Simulation summary

Q: What does r2SCAN give for rock-salt BaO (space group Fm-3m)?
A: The surface V_O formation energy is 5.68 eV.

Task: estimate the r2SCAN result for the (114) surface of Ho2Co2Ga (space group Immm).
Answer: surface energy σ 1.41 J/m2

Q: What does the study of adsorption in HSE06+D4 (starting from r²SCAN+rVV10's structures) give for the (100) surface of Mg3ZnTe4 (space group P-43m)?
A: The energy of adsorption of CO from the D4-corrected HSE06 hybrid functional is -0.40 eV.

Task: estimate the r²SCAN+rVV10 result for ZnTiNb2O8 (space group P2).
Answer: magnetic moment per atom 0.00 μB/atom

Q: What does PBEsol give for LaIn2Bi (space group P4/mmm)?
A: The crystallographic density D_x is 8.72 g cm⁻³, the energy relative to the most stable decomposition products is -7 meV atom⁻¹ and the DOS at the Fermi level is 0.52 per eV per atom.

Task: estimate the a search for surface states (r²SCAN) result for Ga2AlN3 (space group Imm2) (remark: may differ on a face or cut of like energy).
Answer: calculated in-gap extent of unoccupied surface states below the bulk CBM 0.16 eV, calculated extension of filled surface states into the gap from the valence band edge 0.19 eV and calculated total in-gap energy width of surface states 0.35 eV

Task: estimate the r2SCAN result for Pd23AuSb12Te12 (space group R3).
Answer: magnetic moment per atom 0.00 μB/atom

Q: What does derived from HSE06, and from the study of doping limits (r²SCAN+rVV10, against HSE06's band edges) give for ordered Mg0.75Hg0.25Te (space group I-42m)?
A: The separation of the n-type and p-type Fermi-level pinning energies is 1.65 eV.

Q: What does r²SCAN+rVV10 give for the (0 1 0) surface of Hg2ZnTe3 (space group Cc)?
A: The semilocal electron affinity χ = E_vac − E_C is 4.93 eV and the semilocal IP is 5.14 eV.

Task: estimate the r2SCAN result for MnGe2Se4 (space group Pnma).
Answer: highest magnetic moment on any atom 4.41 μB, magnetization 0.00 T and energy of the lowest non-ferromagnetic order relative to the ferromagnetic state -22 meV per magnetic atom

Q: What does r²SCANh give for Mg15Zn8SnSe16S8 (space group P1)?
A: The calculated band gap in the presence of spin-orbit coupling is 2.29 eV, the crystallographic density D_x is 3.62 g cm⁻³ and the energy relative to the most stable decomposition products is 54 meV atom⁻¹.

Q: What does r2SCAN give for NiCuSb2 (space group P-3m1)?
A: The modulus of rigidity (G) is 43 GPa and the elastic modulus is 113 GPa.

Q: What does r2SCAN give for the (01-12) surface of 12R-Cs2NaAlF6?
A: The ionisation energy is 6.69 eV.

Q: What does r2SCAN give for BaNpO4 (space group Pbcm)?
A: The modulus of rigidity (G) is 42 GPa and the elastic modulus is 112 GPa.

Experimentally, MnSiO3 (rhodonite, P-1) has a formation enthalpy of -1320.9 kJ/mol (298.15 K).
Task: estimate the r²SCAN+U result for MnSiO3 (space group P21/c).
Answer: formation energy per atom -2.71 eV per atom

Task: estimate the r²SCAN+rVV10 result for Sc5AsTe5 (space group C2/m).
Answer: cell volume per atom 26.0 Å³/atom